Calculated properties

With PET-OMat-S (machine-learned potential), we obtain for V3SiGe5 (space group C2) a Voigt–Reuss–Hill shear modulus of 97.94 GPa, a VRH Young's modulus of 237.9 GPa, a maximum phonon frequency at Γ (simulation cell) of 348.9 cm⁻¹, a formation energy referenced to the P6422 phases of VSi2 and VGe2 of 19.76 meV per atom, a Hill-averaged Poisson ratio of 0.214 and a longitudinal wave speed c_L in a polycrystal of 6.236 km/s.
With PET-OMat-S (machine-learned potential), we obtain for Al6CoGe2 (space group P-62m) a Voigt–Reuss–Hill shear modulus of 17.92 GPa, a VRH Young's modulus of 49.88 GPa, an elastic modulus C11 of 110.1 GPa, an elastic modulus C12 of 92.18 GPa, an elastic modulus C13 of 45.12 GPa and an elastic modulus C33 of 114.4 GPa.
With MACE-MPA-0 (machine-learned potential), we obtain for Mg4Co3IrSn4 (space group I-42m) a Voigt–Reuss–Hill shear modulus of 18.54 GPa, a VRH Young's modulus of 51.31 GPa, a maximum phonon frequency at Γ (simulation cell) of 250.5 cm⁻¹, a formation energy referenced to the P4/nmm phases of MgCoSn and MgIrSn of 1.074 meV per atom and a Hill-averaged Poisson ratio of 0.384.
With EAM (force field), we obtain for Al3Ni4Fe (space group Cmmm) (remark: not the ground state) a Voigt–Reuss–Hill shear modulus of 43.87 GPa, a VRH Young's modulus of 114.9 GPa, a maximum phonon frequency at Γ (simulation cell) of 350.0 cm⁻¹, a Hill-averaged Poisson ratio of 0.310, a longitudinal wave speed c_L in a polycrystal of 5.138 km/s and a transverse wave speed c_T in a polycrystalline solid of 2.697 km/s.
With PET-OMat-S (machine-learned potential), we obtain for Ni8P (space group I4/mmm) a Voigt–Reuss–Hill shear modulus of 59.67 GPa, a VRH Young's modulus of 163.1 GPa, an elastic modulus C11 of 317.4 GPa, an elastic modulus C12 of 108.5 GPa, an elastic modulus C13 of 182.7 GPa and an elastic modulus C33 of 252.8 GPa.
With DFT (PBEsol), we obtain for PtPdCa2O6 (space group P312) a Voigt–Reuss–Hill shear modulus of 45.81 GPa, a VRH Young's modulus of 120.1 GPa, a maximum phonon frequency at Γ (simulation cell) of 620.3 cm⁻¹, a formation energy referenced to the P6322 phases of CaPdO3 and CaPtO3 of -2.626 meV per atom, a Hill-averaged Poisson ratio of 0.310 and a longitudinal wave speed c_L in a polycrystal of 5.320 km/s.
With SevenNet-0 (machine-learned potential), we obtain for IrYLa2O7 (space group Ama2) a Voigt–Reuss–Hill shear modulus of 53.63 GPa, a VRH Young's modulus of 140.8 GPa, a maximum phonon frequency at Γ (simulation cell) of 591.6 cm⁻¹, a Hill-averaged Poisson ratio of 0.313, a longitudinal wave speed c_L in a polycrystal of 5.259 km/s and a transverse wave speed c_T in a polycrystalline solid of 2.745 km/s.
Calculations on ordered LiBa0.5Sr0.5P (space group C2/m) with DFT (PBEsol) yield a Voigt–Reuss–Hill shear modulus of 34.27 GPa, a VRH Young's modulus of 82.09 GPa, a Hill-averaged Poisson ratio of 0.198, a longitudinal wave speed c_L in a polycrystal of 5.018 km/s, a transverse wave speed c_T in a polycrystalline solid of 3.081 km/s and a Debye temperature (elastic) of 355.7 K.